Calculated properties

At the PET-MAD-S 1.6 (machine-learned potential) level, a (0001) slab of Bi2Se3 (space group R-3c, No. 167) (film 13.0 angstroms in thickness) shows a surface energy of 0.33 J/m².

At the r2SCAN meta-GGA level, a (11-20) slab of ScNaS2 (space group R-3m, No. 166) (film 7.4 angstroms in thickness) shows a surface energy of 0.81 J/m².

According to HSE06 hybrid DFT, the (101) surface of CaFe2Si2 (space group I4/mmm) (10.8 Å film) (remark: doubtful: it includes the strain energy of another functional's geometry) has a surface energy of 1.50 J/m².

At the r2SCAN+D3(BJ) level, a (001) slab of SnLa2SrO6 (space group P2_1/c, No. 14) (film 6.0 angstroms in thickness) shows a surface energy of 0.94 J/m².

At the r2SCAN meta-GGA level, the (001) surface of Ca6Zn5Sn (space group Immm) (7.7 Å film) shows a surface energy of 0.76 J/m².

According to PET-OMat-S (machine-learned potential), a (110) slab of Ni2PtCo2 (space group I4/mmm, No. 139) (film 5.5 angstroms in thickness) has a surface energy of 2.27 J/m².

According to r2SCAN meta-GGA, a (100) slab of VCoS3 (space group P2_1/m, No. 11) (film 17.5 angstroms in thickness) has a surface energy of 0.92 J/m².

At the GGA-PBEsol level, a (101) slab of SnTa2 (space group I4/mmm, No. 139) (film 9.8 angstroms in thickness) shows a surface energy of 2.57 J/m².

At the HSE06 hybrid DFT level, the (010) surface of Ga3NPAs (space group Imm2) (3.7 Å film) shows a surface energy of 0.49 J/m².

At the HISS level, the (10-10) surface of Ta2PdAl3 (space group P63/mmc) (8.9 Å film) (remark: doubtful: it includes the strain energy of another functional's geometry) shows a surface energy of 2.38 J/m².

According to GGA-PBEsol, a (110) slab of Zn4TaZr5 (space group P4/mmm, No. 123) (film 9.4 angstroms in thickness) has a surface energy of 1.87 J/m².

According to r2SCAN meta-GGA, a (010) slab of Cu2Sr3O5 (space group Immm, No. 71) (film 5.9 angstroms in thickness) has a surface energy of 1.13 J/m².

At the DFT-LDA level, the (110) surface of CsK2Sb (space group Fm-3m) (12.1 Å film) (remark: doubtful: it includes the strain energy of another functional's geometry) shows a surface energy of 0.31 J/m².

At the GGA-PBEsol level, a (11-20) slab of TiZrHf2N4 (space group R-3m, No. 166) (film 6.3 angstroms in thickness) shows a surface energy of 2.97 J/m².

According to BLYP, the (110) surface of TiW2Mn (space group F-43m) (8.6 Å film) (remark: doubtful: it includes the strain energy of another functional's geometry) has a surface energy of 2.25 J/m².

At the vdW-DF3-opt1 level, a (100) slab of SnAg2S2Se (space group Cmc2_1, No. 36) (film 12.2 angstroms in thickness) (remark: doubtful: it includes the strain energy of another functional's geometry) shows a surface energy of 0.28 J/m².